DFT results

r²SCAN predicts that RbCa4AsO3 in P-6m2 (-0.8% uniaxial strain along [0001]) has a ΔE vs. the undeformed cell of 0.259 meV atom⁻¹ and a stress along the uniaxial loading direction (positive for tension) of -0.409 GPa.
PBE+D3(BJ) gives magnesium tin oxide (MgSn7O8) in I4mm (+1.8% shear strain between [100] and [001]) a ΔE vs. the undeformed cell of 0.320 meV atom⁻¹ and a shear stress of 0.331 GPa.
GGA-PBEsol predicts that tantalum niobium oxide (TaNbO5) in P2/m (-2.25% uniaxial strain along [010]) has a ΔE vs. the undeformed cell of 4.129 meV atom⁻¹ and a stress along the uniaxial loading direction (positive for tension) of -2.931 GPa.
SevenNet-0 (machine-learned potential) predicts that rhombohedral silver bismuth selenide in R-3m (+2.4% biaxial strain in the (11-20) plane, other dimensions held) has a ΔE vs. the undeformed cell of 10.62 meV atom⁻¹ and an average in-plane stress (σxx + σyy)/2 (tensile > 0) of 2.638 GPa.
r²SCAN predicts that a 2D form of vanadium disulfide (VS2) (+3% uniaxial strain in its plane, at right angles to a shortest lattice vector, other dimensions held) (remark: doubtful) has a ΔE vs. the undeformed cell of 7.754 meV atom⁻¹.
r²SCAN predicts that Ge2Sb2Se2Te3 in Cm (+1.5% uniaxial strain along [100], other dimensions held) has a ΔE vs. the undeformed cell of 0.778 meV atom⁻¹ and a stress along the uniaxial loading direction (positive for tension) of 0.604 GPa.
GGA-PBEsol gives Ga2AlAs3 in Imm2 (+0.8% uniaxial strain along [010]) a ΔE vs. the undeformed cell of 0.486 meV atom⁻¹ and a stress along the uniaxial loading direction (positive for tension) of 0.864 GPa.
TPSS predicts that CdHgSeTe in P3m1 (-1% biaxial strain in the (0001) plane) has a ΔE vs. the undeformed cell of 1.439 meV atom⁻¹ and an average in-plane stress (σxx + σyy)/2 (tensile > 0) of -0.683 GPa.
MACE-MPA-0 (machine-learned potential) predicts that Mn2Cu3 in I4/mmm (+1% uniaxial strain along [100], other dimensions held) has a ΔE vs. the undeformed cell of 0.504 meV atom⁻¹ and a stress along the uniaxial loading direction (positive for tension) of 1.221 GPa.
PET-MAD-S 1.6 (machine-learned potential) predicts that cadmium zinc oxide (CdZnO2) in P3m1 (+4.5% biaxial strain in the (0001) plane, other dimensions held) has a ΔE vs. the undeformed cell of 38.52 meV atom⁻¹ and an average in-plane stress (σxx + σyy)/2 (tensile > 0) of 9.079 GPa.
GFN1-xTB (tight binding) gives In4P3Sb in Amm2 (+2.4% uniaxial strain along [010], other dimensions held) a ΔE vs. the undeformed cell of 4.626 meV atom⁻¹ and a stress along the uniaxial loading direction (positive for tension) of 2.157 GPa.
PET-OMat-S (machine-learned potential) predicts that lanthanum neodymium hydride (LaNdH6) in R-3m (-2% uniaxial strain along [11-20]) has a ΔE vs. the undeformed cell of 0.460 meV atom⁻¹ and a stress along the uniaxial loading direction (positive for tension) of -0.726 GPa.
GGA-PBE predicts that SrHfO3 in Cmcm (-0.5% uniaxial strain along [100]) has a ΔE vs. the undeformed cell of 0.336 meV atom⁻¹ and a stress along the uniaxial loading direction (positive for tension) of -1.332 GPa.
GGA-PBEsol gives SnSi2Ge3 in Imm2 (-2% uniaxial strain along [010]) a ΔE vs. the undeformed cell of 3.798 meV atom⁻¹ and a stress along the uniaxial loading direction (positive for tension) of -2.559 GPa.
GGA-PBE gives zinc hexafluorostannate (ZnSnF6) in Pm (-3% biaxial strain in the (100) plane) a ΔE vs. the undeformed cell of 9.725 meV atom⁻¹ and an average in-plane stress (σxx + σyy)/2 (tensile > 0) of -3.755 GPa.
GGA-PBEsol gives barium silver tin sulfide (BaAg2SnS4) in I222 (+0.5% biaxial strain in the (001) plane) a ΔE vs. the undeformed cell of 0.284 meV atom⁻¹ and an average in-plane stress (σxx + σyy)/2 (tensile > 0) of 0.421 GPa.
GGA-PBE predicts that hafnium titanium zirconium sulfide (HfTiZr2S8) in C222 (+3% biaxial strain in the (100) plane) has a ΔE vs. the undeformed cell of 7.946 meV atom⁻¹ and an average in-plane stress (σxx + σyy)/2 (tensile > 0) of 1.849 GPa.
Stillinger-Weber (force field) predicts that Zn2SSe in P-4m2 (+2.4% biaxial strain in the (110) plane, other dimensions held) has a ΔE vs. the undeformed cell of 14.21 meV atom⁻¹ and an average in-plane stress (σxx + σyy)/2 (tensile > 0) of 4.223 GPa.
GFN1-xTB (tight binding) gives beta-cuprous chloride (-3% uniaxial strain along [11-20], other dimensions held) a ΔE vs. the undeformed cell of 4.457 meV atom⁻¹ and a stress along the uniaxial loading direction (positive for tension) of -2.283 GPa.
GGA-PBE gives aluminum indium oxide (AlInO3) in R-3c (+1% biaxial strain in the (0001) plane) a ΔE vs. the undeformed cell of 2.751 meV atom⁻¹ and an average in-plane stress (σxx + σyy)/2 (tensile > 0) of 4.532 GPa.
GGA-PBEsol predicts that tungsten molybdenum oxide (W3MoO12) in I4mm (+1.6% uniaxial strain along [001], other dimensions held) has a ΔE vs. the undeformed cell of 1.676 meV atom⁻¹ and a stress along the uniaxial loading direction (positive for tension) of 2.662 GPa.
vdW-DF-C09 predicts that hafnium zirconium tin oxide (Hf2ZrSnO8) in P1 (+0.8% uniaxial strain along [001]) has a ΔE vs. the undeformed cell of 0.569 meV atom⁻¹ and a stress along the uniaxial loading direction (positive for tension) of 1.786 GPa.
PET-OMat-S (machine-learned potential) gives AgIn intermetallic in P-6m2 (+4.5% biaxial strain in the (0001) plane, other dimensions held) a ΔE vs. the undeformed cell of 27.99 meV atom⁻¹ and an average in-plane stress (σxx + σyy)/2 (tensile > 0) of 3.334 GPa.
DFT-LDA predicts that cesium lead tin selenide (Cs4PbSnSe6) in Cm (+3% biaxial strain in the (001) plane, other dimensions held) has a ΔE vs. the undeformed cell of 7.029 meV atom⁻¹ and an average in-plane stress (σxx + σyy)/2 (tensile > 0) of 0.928 GPa.